DFT results

| Compound | Theory | Result |
|---|---|---|
| H2N–Si–O–Si(O)–OCH3 dimers at +2% strain | r2SCAN ΔSCF with a full core hole | O(1s) core-electron binding energy shift 0.28 eV; Si(2p) core-electron binding energy shift at the left atom 1.33 eV; Si 2p chemical shift for the right-hand atom 2.08 eV |
| HO-Si(O)(O)-S-Si-OH dimer structure (ε = +0.5%) | VASP (PBE, initial state) | O(1s) core-electron binding energy shift 0.38 eV; Si(2p) core-electron binding energy shift at the left atom 2.03 eV; Si 2p chemical shift for the right-hand atom 0.70 eV |
| F–Si–O–Si(O)–CH3 surface dimer (ε = +1%) | Quantum ESPRESSO (PBE, equivalent core) | O(1s) core-electron binding energy shift -0.37 eV; Si(2p) core-electron binding energy shift at the left atom 2.06 eV; Si 2p chemical shift for the right-hand atom 1.67 eV |
| HO–Si–O–Si–H surface dimer | VASP (PBE, half hole) | O(1s) core-electron binding energy shift 0.32 eV; Si(2p) core-electron binding energy shift at the left atom 1.76 eV; Si 2p chemical shift for the right-hand atom 1.18 eV |
| H–Si–S–Si–OCH3 dimer configuration under −1% strain | VASP (PBE, half hole) | O(1s) core-electron binding energy shift -0.19 eV; Si(2p) core-electron binding energy shift at the left atom 0.51 eV |
| H3CO–Si(O)(O)–CH2–Si–H dimers at +1.5% strain | VASP (PBE, half hole) | O(1s) core-electron binding energy shift 0.80 eV; Si(2p) core-electron binding energy shift at the left atom 3.25 eV |
| H2N–Si–O–Si(CH2)–NH2 dimers at +2% strain | VASP (PBE, half hole) | O(1s) core-electron binding energy shift -0.85 eV; Si 2p chemical shift for the right-hand atom 1.37 eV |
| H3C-Si-CH2-Si(NH)-OH dimer structure at ε = −1% | Quantum ESPRESSO (PBE, equivalent core) | O(1s) core-electron binding energy shift 0.46 eV; Si(2p) core-electron binding energy shift at the left atom 0.70 eV |
| H3CO-Si(O)-O-Si-OH dimer structure (ε = +0.5%) | VASP (PBE, half hole) | O(1s) core-electron binding energy shift 0.31 eV; Si(2p) core-electron binding energy shift at the left atom 1.98 eV; Si 2p chemical shift for the right-hand atom 1.66 eV |
| surface of H3CO–Si–CH2–Si(O)(O)–OH dimers | r2SCAN ΔSCF with a full core hole | O(1s) core-electron binding energy shift 0.39 eV; Si(2p) core-electron binding energy shift at the left atom 1.35 eV; Si 2p chemical shift for the right-hand atom 2.47 eV |
| H2N–Si(μ-O)Si(CH2)(O)–F dimer structure subjected to +0.5% strain | VASP (PBE, half hole) | O(1s) core-electron binding energy shift -0.35 eV; Si 2p chemical shift for the right-hand atom 3.07 eV |
| H3C–Si–Si(O)(O)–OH dimers | VASP (PBE, initial state) | O(1s) core-electron binding energy shift 0.11 eV; Si(2p) core-electron binding energy shift at the left atom 0.00 eV; Si 2p chemical shift for the right-hand atom 1.51 eV |
| HO–Si–NH–Si(O)(O)–OH dimers at +2% strain | VASP (PBE, initial state) | O(1s) core-electron binding energy shift -0.58 eV; Si 2p chemical shift for the right-hand atom 1.49 eV |
| +2%-strained surface with Cl-Si-O-Si(NH)(O)-Br dimer units | VASP (PBE, half hole) | O(1s) core-electron binding energy shift -0.58 eV; Si 2p chemical shift for the right-hand atom 3.18 eV |
| H3C–Si(μ-O)Si(O)(O)–NH2 dimer subjected to +0.5% strain | VASP (PBE, initial state) | O(1s) core-electron binding energy shift -0.42 eV; Si 2p chemical shift for the right-hand atom 1.41 eV |
| surface of H3CO–Si(O)(O)–CH2–Si–SH dimers strained by +1% | VASP (PBE, initial state) | O(1s) core-electron binding energy shift -0.19 eV; Si(2p) core-electron binding energy shift at the left atom 1.45 eV; Si 2p chemical shift for the right-hand atom 0.20 eV |
| surface of HO–Si–CH2–Si–F dimers at an applied strain of +1.5% | Quantum ESPRESSO (PBE, equivalent core) | O(1s) core-electron binding energy shift -0.49 eV; Si 2p chemical shift for the right-hand atom 1.38 eV |
| −1%-strained H3CO–Si–NH–Si(O)(O)–H dimer structure | Quantum ESPRESSO (PBE, equivalent core) | O(1s) core-electron binding energy shift 0.30 eV; Si 2p chemical shift for the right-hand atom 3.37 eV |
| H3C–Si–CH2–Si(NH)(O)–F dimers at +1.5% strain | Quantum ESPRESSO (PBE, equivalent core) | O(1s) core-electron binding energy shift -0.62 eV; Si 2p chemical shift for the right-hand atom 3.33 eV |
| H3CO–Si(NH)(O)–S–Si–H dimers at +0.8% strain | Quantum ESPRESSO (PBE, equivalent core) | O(1s) core-electron binding energy shift 0.76 eV; Si(2p) core-electron binding energy shift at the left atom 2.98 eV |
| dimerized HO–Si(O)(O)–Si–NH2 surface strained by +0.5% | r2SCAN ΔSCF with a full core hole | O(1s) core-electron binding energy shift 0.75 eV; Si(2p) core-electron binding energy shift at the left atom 2.63 eV; Si 2p chemical shift for the right-hand atom 0.79 eV |
| H2P–Si(μ-O)Si(O)–OCH3 dimer subjected to −0.5% strain | Quantum ESPRESSO (PBE, equivalent core) | O(1s) core-electron binding energy shift 0.40 eV; Si(2p) core-electron binding energy shift at the left atom 1.26 eV; Si 2p chemical shift for the right-hand atom 2.23 eV |
| +1.5%-strained H2N–Si–CH2–Si(O)(O)–F dimer structure | Quantum ESPRESSO (PBE, equivalent core) | O(1s) core-electron binding energy shift 0.02 eV; Si 2p chemical shift for the right-hand atom 3.77 eV |
| +1.5%-strained H3C–Si–CH2–Si(O)(O)–F dimer structure | Quantum ESPRESSO (PBE, equivalent core) | O(1s) core-electron binding energy shift -0.04 eV; Si 2p chemical shift for the right-hand atom 3.64 eV |